Computed values

Calculations on a sheet of HfSnSe4 with PBE yield an E_vac − EF of 6.00 eV.

With LDA, we obtain for hexagonal aluminum nitride in P6_3/mmc a lowest Γ-point phonon frequency excluding acoustic modes (imaginary reported as negative) of 207.6 cm^-1, a ⟨ε∞⟩ of 5.226, a long-wavelength refractive index n∞ averaged over polarisation directions of 2.286 and an optical birefringence (extraordinary minus ordinary) of 0.046. As measured, AlN (P63mc) has an electronic permittivity of 4.6. As measured, AlN (wurtzite, P63mc) has a refractive index of 2.15 (300 K, infrared).

With HSE06@PBE, we obtain for wurtzite BeS in P63mc a calculated Eg (direct) of 6.267 eV.

Calculations on Ti4CN3 in C2/m with r²SCAN yield a lattice constant a of 10.01 angstrom, a length of lattice vector b of 3.012 angstrom, a lattice parameter c of 5.218 angstrom, a ρ_calc of 5.266 g/cm3, an average nearest-neighbour interatomic distance of 2.119 angstrom and a cell angle beta (conventional cell) of 100.0 °.